Calculated properties

PBEsol run on Zr2Ag5 [I4/mmm] (remark: doubtful) finished: lattice constant c = 28.25 Å
PBEsol run on ordered Ba0.5Sr0.5O2 [C2/m] (remark: doubtful) finished: lattice constant c = 5.516 Å, shortest distance from Ba to its first shell of neighbours = 2.637 Å, longest distance from Ba to its first shell of neighbours = 2.906 Å
HSE06+D3 run on GeI3 [R-3], under biaxial strain of +1.5% in the (10-10) plane finished: lattice constant c = 23.81 Å, density = 3.939 g/cm³, mean distance to the nearest neighbour = 2.502 Å, shortest distance from I to its first shell of neighbours = 2.512 Å, longest distance from I to its first shell of neighbours = 2.514 Å, strain normal to the (10-10) plane = -0.567 %
r2SCAN run on LaTa2Ge2 [I4/mmm], under biaxial strain of -1.5% in the (100) plane finished: lattice constant c = 12.04 Å, density = 10.48 g/cm³, mean distance to the nearest neighbour = 2.741 Å, shortest distance from La to its first shell of neighbours = 3.190 Å, longest distance from La to its first shell of neighbours = 3.190 Å, strain normal to the (100) plane = 1.913 %
HSE06 run on PbBi2HfO6 [R3] (remark: doubtful: two programs disagree under PBEsol) finished: lattice constant c = 15.12 Å, mean distance from the Pb site to its 6 nearest neighbours = 2.545 Å
r2SCAN run on Ca5Au4Mg [P4/mmm] (remark: doubtful) finished: lattice constant c = 18.79 Å
r2SCAN run on SrLaCu2Ge12 [I4/mmm], -0.5% biaxial strain in the (100) plane finished: lattice constant c = 13.25 Å, density = 6.203 g/cm³, mean distance to the nearest neighbour = 2.591 Å, shortest distance from Cu to its first shell of neighbours = 2.620 Å, longest distance from Cu to its first shell of neighbours = 2.914 Å, strain normal to the (100) plane = 0.713 %
r2SCAN+D3(BJ) run on TaW3Se8 [P-6m2], +2% uniaxial strain along [11-20] finished: lattice constant c = 25.94 Å, density = 8.916 g/cm³, mean distance to the nearest neighbour = 2.539 Å, shortest distance from W to its first shell of neighbours = 2.531 Å, longest distance from W to its first shell of neighbours = 2.549 Å, mean transverse strain = -0.384 %
r2SCAN run on In3Bi3Se7S [R3m], under biaxial strain of +0.75% in the (11-20) plane finished: lattice constant c = 20.58 Å, density = 6.101 g/cm³, mean distance to the nearest neighbour = 2.733 Å, shortest distance from Se to its first shell of neighbours = 2.683 Å, longest distance from Se to its first shell of neighbours = 2.988 Å
r2SCAN run on MoNi4 [I4/m], +1.5% uniaxial strain along [110] finished: lattice constant c = 3.494 Å, density = 9.636 g/cm³, mean distance to the nearest neighbour = 2.496 Å, shortest distance from Mo to its first shell of neighbours = 2.508 Å, longest distance from Mo to its first shell of neighbours = 2.567 Å, mean transverse strain = -0.508 % [observed: unstrained MoNi4 (D1a, I4/m): a = 5.73, c = 3.57 Å]
r2SCAN run on Mo4AlRuN2 [P-6m2], -1.5% uniaxial deformation along [11-20] finished: lattice constant c = 14.65 Å, density = 8.928 g/cm³, mean distance to the nearest neighbour = 2.300 Å, shortest distance from N to its first shell of neighbours = 2.134 Å, longest distance from N to its first shell of neighbours = 2.193 Å, mean transverse strain = 0.527 %
PBEsol run on URh2Ge2 [I4/mmm], +1.6% uniaxial deformation along [100] finished: lattice constant c = 10.31 Å, density = 11.56 g/cm³, mean distance to the nearest neighbour = 2.568 Å, shortest distance from Rh to its first shell of neighbours = 2.435 Å, longest distance from Rh to its first shell of neighbours = 2.449 Å, mean transverse strain = -0.591 % [observed: unstrained URh2Ge2 (ThCr2Si2 type, I4/mmm): a = 4.155, c = 9.771 Å (polycrystal)]
r2SCAN run on Cs2RuCl5Br [I4mm], +1.5% uniaxial deformation along [100] finished: lattice constant c = 10.21 Å, density = 3.696 g/cm³, mean distance to the nearest neighbour = 2.654 Å, shortest distance from Cl to its first shell of neighbours = 2.339 Å, longest distance from Cl to its first shell of neighbours = 2.360 Å, mean transverse strain = -0.401 %
PBEsol run on MoNiCuAl [P4mm], under biaxial strain of +1% in the (100) plane finished: lattice constant c = 6.947 Å, density = 7.988 g/cm³, mean distance to the nearest neighbour = 2.526 Å, shortest distance from Al to its first shell of neighbours = 2.458 Å, longest distance from Al to its first shell of neighbours = 2.735 Å, strain normal to the (100) plane = -0.935 %
r2SCAN run on LaPtGaN [P4/nmm], -1.2% uniaxial deformation along [100] finished: lattice constant c = 8.968 Å, density = 9.857 g/cm³, mean distance to the nearest neighbour = 2.174 Å, shortest distance from Ga to its first shell of neighbours = 1.935 Å, longest distance from Ga to its first shell of neighbours = 1.935 Å, mean transverse strain = 0.442 %
r2SCAN run on Nb8Ti [I4/mmm], -2.4% biaxial strain in the (100) plane finished: lattice constant c = 3.218 Å, density = 8.340 g/cm³, mean distance to the nearest neighbour = 2.822 Å, shortest distance from Ti to its first shell of neighbours = 2.837 Å, longest distance from Ti to its first shell of neighbours = 2.837 Å, strain normal to the (100) plane = 2.658 %